Computed values

According to LDA, Mn2Al2PbSi (P4mm) (spins ferromagnetic) has a ΔHf of 0.02 eV/atom. According to PBEsol, tetragonal Sr2WO4 (#139) has a ΔHf of -2.57 eV/atom. At the PBE level, Mg3Pt3As4 (P-43m) (remark: doubtful: it includes the strain energy of another functional's geometry) shows a ΔHf of -0.23 eV/atom. According to PBEsol, hexagonal HfNbCN (#187) has a ΔHf of -1.00 eV/atom. According to PBE, wurtzite silicon carbide (hexagonal wurtzite as starting point) (remark: doubtful: it includes the strain energy of another functional's geometry) has a ΔHf of -0.23 eV/atom. In experiments on SiC (phase not stated), the formation enthalpy is -65.3 kJ/mol (298 K). According to r2SCAN+rVV10, ZnIn2S4 (I-4) (remark: doubtful: it includes the strain energy of another functional's geometry) has a ΔHf of -0.86 eV/atom. At the PBE level, HfTi3Si4 (P21/m) shows a ΔHf of -0.77 eV/atom. At the r²SCAN level, trigonal Ta2ReMoP4 (#156) shows a ΔHf of -0.69 eV/atom. According to PET-OMat-S (machine-learned potential), a sheet of MoReTe4 has a ΔHf of -0.07 eV/atom. At the revPBE level, tetragonal YSc2InN4 (#139) (remark: doubtful: it includes the strain energy of another functional's geometry) shows a ΔHf of -1.08 eV/atom. According to PET-OMAD-S (machine-learned potential), trigonal Ca6Bi3Br2Cl (#157) has a ΔHf of -1.34 eV/atom. At the r²SCAN level, trigonal C3Si (#156) shows a ΔHf of 0.41 eV/atom.